First-principles data

TaRu₄Al₃ [P4/mmm, No. 123] by r²SCAN → formation energy from the elements -0.79 eV atom⁻¹
MnP-type ZrTe by r2SCAN+rVV10 → formation energy from the elements -1.04 eV atom⁻¹
CuCoAl₂O₆ [R3, No. 146] by r2SCAN+U → formation energy from the elements -2.08 eV atom⁻¹
KAgIn₂S₄ [I4̄, No. 82] by r2SCAN+rVV10 → formation energy from the elements -0.80 eV atom⁻¹
Zr₂Be₄H₃ [P6/mmm, No. 191] by r²SCAN → formation energy from the elements -0.33 eV atom⁻¹
GaAl3O6 [R3] by HSE06 → formation energy from the elements -2.84 eV atom⁻¹
Ag₃ReO₆ [R3̄, No. 148] by r²SCAN → formation energy from the elements -0.74 eV atom⁻¹
Ba₂Nb₇O₈F₂ [I4/mmm, No. 139] by r²SCAN → formation energy from the elements -2.57 eV atom⁻¹
MgRh₂Si [Fm3̄m, No. 225] by r2SCAN+rVV10 → formation energy from the elements -0.80 eV atom⁻¹
Ni3CoTe8 [R-3m] by r²SCAN → formation energy from the elements -0.21 eV atom⁻¹
CsAgHfSe₃ [P2₁/m, No. 11] by r2SCAN+rVV10 → formation energy from the elements -1.27 eV atom⁻¹
Cd(OH)F [P63mc] by r2SCAN+rVV10 → formation energy from the elements -1.67 eV atom⁻¹
ThAg₃₅ [P6̄m2, No. 187] by r²SCAN → formation energy from the elements 0.03 eV atom⁻¹
Ti₃CuAu₂ [P4/nmm, No. 129] by r²SCAN → formation energy from the elements -0.36 eV atom⁻¹
Ni₄TlPb₄Bi₈ [P2₁, No. 4] by r²SCAN → formation energy from the elements 0.02 eV atom⁻¹
MnPt₂Cu [P4/mmm, No. 123] by r²SCAN → formation energy from the elements -0.49 eV atom⁻¹
Sc₂₄GeTe₁₂S₂₃ [Pmm2, No. 25] by HSEsol → formation energy from the elements -1.84 eV atom⁻¹
K₁₃Ga₁₉S₃₂ [P1, No. 1] by r2SCAN+rVV10 → formation energy from the elements -1.12 eV atom⁻¹
AgSbO3 [Pmma] by SCAN → formation energy from the elements -1.05 eV atom⁻¹
Th2ZrN4 [Pbam] by r²SCAN → formation energy from the elements -1.78 eV atom⁻¹
Mg2CdB30C6N24 [P-3] by r²SCAN → formation energy from the elements -1.00 eV atom⁻¹
Zr₃V₂Sn₃N [P6₃/mcm, No. 193] by r²SCAN → formation energy from the elements -0.81 eV atom⁻¹
Cu4MgO5 [I4/m] by r2SCAN+rVV10 → formation energy from the elements -1.12 eV atom⁻¹
Cs₂AgSbTe₄ [Fddd, No. 70] by r²SCAN → formation energy from the elements -0.61 eV atom⁻¹
SrCa₂SiO₅ [I4/mcm, No. 140] by r²SCAN → formation energy from the elements -3.27 eV atom⁻¹
ordered MgIn₀.₂₅Ga₁.₇₅Te₄ [P1, No. 1] by r²SCAN → formation energy from the elements -0.59 eV atom⁻¹
Lu₂MgSiO₆ [P2₁/c, No. 14] by r²SCAN → formation energy from the elements -3.43 eV atom⁻¹
RhZn₆GaSb₈ [P1, No. 1] by r2SCAN+rVV10 → formation energy from the elements -0.03 eV atom⁻¹
Ta₃C₂ [P3̄m1, No. 164] by r²SCAN → formation energy from the elements -0.69 eV atom⁻¹
NaLi2Ba3Lu2YO9 [C2221] by r2SCAN+rVV10 → formation energy from the elements -3.02 eV atom⁻¹
Sc₁₁V₄O₂₅ [P1, No. 1] by r2SCAN+U → formation energy from the elements -3.45 eV atom⁻¹
V2WRu [Fm-3m] by PBEsol → formation energy from the elements -0.20 eV atom⁻¹